Calculated properties

crystal, space group, system, functional, remark, result
β-Ga2O3, C2/m, "In on Ga's site, charge 0, on the Ga site with 6 O at 1.94 to 2.07 Å", r²SCAN, -, net atomic charge from Bader analysis for one Ga atom 3.4 Å from the center of the defect 1.91 e; net atomic charge from Bader analysis for one O atom 3.5 Å from the center of the defect -1.30 e; net atomic charge from Bader analysis for one O atom 3.6 Å from the center of the defect -1.30 e; net atomic charge from Bader analysis for one Ga atom 4.6 Å from the center of the defect 2.00 e
the gas-phase reaction CH2CCH2 → CH2CCH + H, -, -, r²SCAN-D4//PBE0-D3(BJ), -, 298 K enthalpy of reaction 363.7 kJ/mol
a Ga dangling bond (backed by two As and one O) with added H near the interface of Al2O3 on cation-terminated In0.5Ga0.5As(001), -, "0.3 Å into the In0.5Ga0.5As from interface 2, the lower cation-terminated (001) face of In0.5Ga0.5As against Al2O3", r²SCAN, one site in one model; shallow levels aren't counted; a lower structure may be missing, stable charge state q for EF anywhere in the In₀.₅Ga₀.₅As band gap 0.00 e
"substrate-free ZrO₂ film 6 cation layers thick, cut parallel to the (001) plane of the tetragonal P42/nmc crystal", -, "indexed on a 3.6 × 3.6 × 5.2 Å cell, at +1.5% biaxial strain, bare", one-shot HSE06 on r²SCAN+rVV10 orbitals and geometries, this method missed its lab check; it may have no barrier to the lower form; only metastable; the k-mesh can miss a band edge, E_vac − E_VBM(bulk) averaged over both surfaces 8.58 eV
clean (111) surface of copper, -, "N atom (in C3H11AlN; bonded to 3 C and Al) of reacted AlH3(NMe3) (split into C3H11AlN (on Cu) and H (on Cu)), coverage 1.14 per nm²", r²SCAN ΔSCF on r²SCAN+rVV10 geometries, "its lab check passed, but had no case like this; other products may be lower; the hole is probably overscreened in this small cell", "N 1s BE (vs. EF, one-point calibration to experiment) 401.40 eV"
CH3CHCH adsorbed on Si-terminated hexagonal MoSi2(10-11), -, -, rev-vdW-DF2, -, "minimum bond length from adsorbed-species carbon to surface silicon 1.88 Å; minimum bond length from adsorbed-species carbon to surface molybdenum 2.37 Å; longest C-H bond length in the adsorbate 1.10 Å; r_max(C–C), adsorbate-internal bonds 1.50 Å"
Cl_O in a-InGaZnO₄, -, "at an O site originally bonded to Ga at 1.83 Å, Ga at 1.85 Å, Zn at 1.96 Å", HISS, a learned potential made the glass; not checked against measurements; one site in one model, "ΔE_rxn of O vacancy filling (½Cl₂ reference, charge 0 → +1, EF = EC, negative when favored) -1.93 eV; ΔE_rxn of O vacancy filling (½Cl₂ reference, charge +2 → +1, EF = EC, negative when favored) -2.53 eV"
Pt, "Fm3̄m, cubic", "silver replacing platinum at the 60-degree (1/2)⟨110⟩ dislocation, Burgers vector 1/2⟨110⟩, line along ⟨110⟩, glide plane (111), one defect per 8.3 Å of line", r²SCAN on PBEsol geometries, this method missed its lab check in other metals, "defect–dislocation interaction energy, with attraction counted as positive 0.23 eV"
Lu₂Au, "Pnma, orthorhombic", "r2SCAN structure, axes b < a < c", PBEsol + Boltzmann transport with a constant mean free path, the same calculation in r2SCAN missed its lab check; the mean Hall coefficient's sign depends on the scattering that is assumed, "weak-field ordinary Hall coefficient at 295 K with the magnetic field along the a axis 10.2 ×10⁻¹⁰ m³/C; ordinary RH (B ∥ b, B → 0, 295 K) -11.3 ×10⁻¹⁰ m³/C; ordinary weak-field Hall coefficient at 295 K with the field along the c axis (negative for electron-like carriers) 8.25 ×10⁻¹⁰ m³/C; directional mean of the ordinary Hall coefficient for ωcτ ≪ 1 at 295 K (RH < 0 for electrons) 2.40 ×10⁻¹⁰ m³/C"
clean (111) surface of iridium, -, "surface Ir atom (bonded to 9 Ir, and to C of the adsorbate; 0.1 Å above the adsorbate-free surface's top heavy atom; one of 2 alike) beside reacted RuCp2 (split into C10H8Ru (on Ir) and 2 × H (on Ir)), coverage 0.98 per nm²", r²SCAN+rVV10, other products may be lower, shortest Ir-Ir bond distance 2.71 Å; longest Ir–Ir bond length 2.73 Å; d(Ir–C_ads) 1.98 Å
interstitial O in amorphous In-Ga-Zn-O with an In:Ga:Zn atomic ratio of 2:1:2, -, "at a site where it rests at charge 0 as a peroxide ion, with O bonded to Ga at 1.98 Å, In at 2.24 Å, and O bonded to Zn at 1.95 Å, Zn at 1.99 Å", HSE, "a learned potential made the glass; not checked against measurements, and a related check on crystals missed; the RPA puts such levels lower in energy; one site in one model", transition level (0/-2) below Ec 0.84 eV
borosilicate glass (BSG) with 4 B atoms per 15 Si atoms (Si₃₀B₈O₇₂ cell), -, "reaction Si-O + HF → Si-F + H-O of one molecule with one Si-O bond, at one 1.62 Å bond picked for a low transition state, with the attacked Si bonded to 4 O, and the leaving O to 2 Si at an angle of 130° to the bond", rev-vdW-DF2 on r²SCAN+rVV10 geometries, not checked against measurements; the glass is a bond-switching model, ΔE(free molecule + empty glass → pre-reaction complex) -0.39 eV
gas-phase reaction W(O)HCl3 → WOCl2 + HCl, -, -, CCSD(T)//PBE0-D3(BJ), not checked against measurements; the products need a change of spin, ΔH‡_298K for a single step 173.1 kJ/mol
freestanding (100)-oriented monoclinic HfO₂ (P21/c) thin film with a thickness of 6 cation layers, -, with 4 H2O taken up on each face per 27 Å² cell, one-shot HSE06 on r²SCAN+rVV10 orbitals and geometries, not checked against measurements; some molecules are loosely bound and turn easily; sensitive to the arrangement of H; the k-mesh can miss a band edge, ionisation energy (mean of both faces) 8.47 eV; electron affinity averaged over both surfaces 2.54 eV; theoretical band-gap energy (counting any surface states) 5.93 eV
free pair of neutral carbon and cobalt atoms, -, "lowest electronic state found, relative to the separate atoms", scalar-relativistic Hartree-Fock, not checked against measurements, V(r = 1.4 Å) 2.988 eV
SiFCH₃ adsorbed on the Si-terminated TaSi₂(101̄2) surface, -, -, rev-vdW-DF2, -, "q_ads (Bader) -0.02 e; ΔWF on adsorption, 1.53 nm² per adsorbate -0.13 eV; highest harmonic vibrational frequency of the adsorbate 3031 cm^-1"